DFT results

With DFT (r2SCAN), we obtain for Ti4MoSb in P3m1 a magnetization M of 0.0 Bohr magnetons per atom. Calculations on Sn3Cd2S8 in R-3m, No. 166 with r2SCAN+rVV10 yield a magnetization M of 0.0 Bohr magnetons per atom. With DFT (r2SCAN), we obtain for Cu2Be in P-3m1 a magnetization M of 0.0 Bohr magnetons per atom. With DFT (r2SCAN), we obtain for ScCuBaSeS2 in Cmcm, No. 63 a magnetization M of 0.0 Bohr magnetons per atom. With r2SCAN+rVV10, we obtain for WNb2SrSe6 in P-62m, No. 189 a magnetization M of 0.0 Bohr magnetons per atom. With DFT (PBEsol), we obtain for SrNaBr3 in P63mc, No. 186 a magnetization M of 0.0 Bohr magnetons per atom. With DFT (r2SCAN), we obtain for sodium phosphorodithioate (Na3PO2S2) in Pnma, No. 62 a magnetization M of 0.0 Bohr magnetons per atom. With DFT (r2SCAN), we obtain for PtCa2I2 in R-3m, No. 166 a magnetization M of 0.0 Bohr magnetons per atom. Calculations on CsCl-type LaSb in Pm-3m with r2SCAN+rVV10 yield a magnetization M of 0.0 Bohr magnetons per atom. With DFT (PBEsol), we obtain for Ti2RbN3 in P-3m1, No. 164 a magnetization M of 0.0 Bohr magnetons per atom. Calculations on Pt5ZnP in P4/mmm with DFT (r2SCAN) yield a magnetization M of 0.0 Bohr magnetons per atom. Calculations on SnHf2GeTe6 in Cm, No. 8 with r2SCAN+rVV10 yield a magnetization M of 0.0 Bohr magnetons per atom.